Calculations on Sc<sub>5</sub>As<sub>4</sub>Se(010) in Immm, no. 71 (5.4 Å thick layer) with r2SCAN+SOC yield an electron work function of 3.61 eV. With DFT-PBEsol, we obtain for Nb<sub>Ta</sub> (site 4 of 4) in a sheet of Ta<sub>4</sub>WSe<sub>10</sub> (sublattice concentration 1/8) an electron work function of 5.35 eV. Calculations on the (001) surface of Ca6Pt5Au in Immm (22.0 Å film) with optPBE-vdW yield an electron work function of 3.16 eV. Calculations on the (110) surface of Ag4CuZn5 in P4/mmm (8.3 Å film) with vdW-DF-C09 yield an electron work function of 4.23 eV. Calculations on Pd<sub>6</sub>AuSb<sub>2</sub>(010) in C2/m, no. 12 (8.3 Å thick layer) with DFT-PBEsol yield an electron work function of 4.89 eV. With BLYP, we obtain for Si<sub>2</sub>C(010) in P2/m, no. 10 (7.7 Å thick layer) an electron work function of 4.08 eV. With DFT-PBEsol, we obtain for MnP-type RhAs(100) (14.1 Å thick layer) an electron work function of 4.95 eV. With DFT-HSE06, we obtain for Sr<sub>2</sub>P(10-11) in R-3m, no. 166 (11.2 Å thick layer) an electron work function of 2.24 eV. Calculations on Sr<sub>2</sub>Pd<sub>2</sub>Bi<sub>3</sub>(100) in C2/m, no. 12 (5.3 Å thick layer) with WC (remark: doubtful) yield an electron work function of 2.37 eV. With r2SCAN+rVV10, we obtain for MgZr<sub>2</sub>N(11-20) in R3m, no. 160 (8.2 Å thick layer) an electron work function of 3.22 eV. Calculations on a (110) thin film of Ru<sub>4</sub>CuAl<sub>5</sub> (slab thickness ca. 9 Å, Miller indices {310} in the underlying cubic lattice, Pt substitution at the outermost Ru positions) with DFT-HSE06 yield an electron work function of 4.36 eV. Calculations on ScAlGe(100) in C2/m, no. 12 (4.1 Å thick layer) with DFT-PBEsol yield an electron work function of 3.64 eV. Calculations on YScIr(001) in Pnma, no. 62 (4.3 Å thick layer) with DFT-r2SCAN yield an electron work function of 2.75 eV. Calculations on a (101) film of Ta4FeRh (about 8 Å thick, with Ru for the outermost Fe) with DFT-PBEsol yield an electron work function of 4.55 eV. With HSEsol, we obtain for AuGa(10-10) in P6<sub>3</sub>/mmc, no. 194 (10.0 Å thick layer) an electron work function of 4.25 eV. With DFT-PBEsol, we obtain for TiCo<sub>2</sub>NiSi<sub>2</sub>(100) in Pmn2<sub>1</sub>, no. 31 (7.2 Å thick layer) an electron work function of 4.69 eV. With optB88-vdW, we obtain for a two-dimensional crystal of NbWMoSe<sub>6</sub> in Cm, no. 8 (N = 2 layers) an electron work function of 5.57 eV. With DFT-r2SCAN, we obtain for ZrFeSb(11-20) in P6<sub>3</sub>mc, no. 186 (4.3 Å thick layer) (remark: doubtful) an electron work function of 4.04 eV. With DFT-HSE06, we obtain for a (100) thin film of FeIr<sub>2</sub>Rh (approximately 8 Å in thickness, {110}-oriented with respect to the parent tetragonal axes) (remark: doubtful) an electron work function of 4.72 eV. With r2SCAN+rVV10, we obtain for WSnS<sub>3</sub>Te(110) in Imm2, no. 44 (10.5 Å thick layer) an electron work function of 5.21 eV. With DFT-PBEsol, we obtain for the (100) surface of FeIr2 in C2/m (9.3 Å film) (remark: not the ground state) an electron work function of 5.21 eV. With vdW-DF2, we obtain for CoNiCuAl<sub>2</sub>(11-20) in P3m1, no. 156 (3.9 Å thick layer) an electron work function of 4.31 eV. With DFT-PBEsol, we obtain for a (100) thin film of BaMgAu<sub>2</sub>Zn (thickness ~9 Å, Pd replacing the outermost Au atoms) an electron work function of 3.32 eV. Calculations on NaNiO<sub>2</sub>(010) in Pmmn, no. 59 (11.3 Å thick layer) with r2SCAN+rVV10 (remark: doubtful: a missing or small moment may come from starting with too little spin, or none) yield an electron work function of 4.12 eV. With HSEsol, we obtain for the (100) surface of In5Al in Cmmm (10.1 Å film) (remark: doubtful) an electron work function of 3.88 eV. Calculations on Y<sub>2</sub>PtGa<sub>2</sub>(010) in C2/m, no. 12 (4.3 Å thick layer) with DFT-HSE06 yield an electron work function of 3.49 eV. Calculations on SrRh<sub>2</sub>Ga<sub>2</sub>(100) in P4/nmm, no. 129 (4.3 Å thick layer) with DFT-r2SCAN yield an electron work function of 3.17 eV. Calculations on a (001) thin film of Au<sub>3</sub>Ga<sub>2</sub>Al (approximately 10 Å in thickness, {001}-oriented in the parent tetragonal frame, platinum in place of the outermost gold) with DFT-r2SCAN yield an electron work function of 4.57 eV. With AM05, we obtain for Ba<sub>4</sub>CaZn(110) in P4/mmm, no. 123 (8.7 Å thick layer) an electron work function of 0.71 eV. With DFT-r2SCAN, we obtain for Co<sub>4</sub>Ni<sub>5</sub>(100) in I4/mmm, no. 139 (7.4 Å thick layer) an electron work function of 4.51 eV. With DFT-PBEsol, we obtain for V<sub>3</sub>Ir(110) in Fm-3m, no. 225 (4.2 Å thick layer) an electron work function of 4.72 eV. With DFT-PBEsol, we obtain for SrCa<sub>2</sub>In<sub>2</sub>Ge(010) in Cmcm, no. 63 (17.5 Å thick layer) an electron work function of 2.78 eV.